Crystal, System, Functional, Remark, ω_harm [cm^-1]
bare Si(001) slab with the (2×1) reconstruction, "gain peak (mostly the antisymmetric B-H stretch of BH2 bonded to Ge) in the infrared difference spectrum (after less before, reacting groups only, field normal to the surface, 20 cm-1 line width) of the step BH3(g) → BH2* + H* (at neighbouring atoms of two dimers in one row (bare Si and bare Ge)), slab model with a cell area of 2.4 nm²", r²SCAN+rVV10, the product may have lower forms, 2688
alpha-cristobalite SiO2 (101) surface carrying 4.9 × 10¹⁴ single silanols/cm², "band of the bend of OH bonded to Si (mixed with the motion of the slab's own bonds; the 2nd highest in wavenumber of 3 such; one mode per cell) at the reacting site before the step Hf-O-H* + ZrCl4 → Hf-O-ZrCl3* + HCl (earlier: HfCl4 binds at O-H and loses Cl as HCl, then H2O replaces the grafted group's Cl with OH, releasing HCl (three times)), slab model with a cell area of 1.6 nm²", r²SCAN+rVV10, such values missed their lab check in r2SCAN+rVV10, 986